{"compound": "(112̄0) Li₂TaNbO₆ surface", "space_group": "R3̄, rhombohedral", "system": "slab thickness = 10.4 Å", "method": "HSE06@PBE", "remark": "doubtful: the cells may differ in a second way, such as a distortion that only some of them made, so their differences needn't come from the stated change", "EA [eV]": 2.85}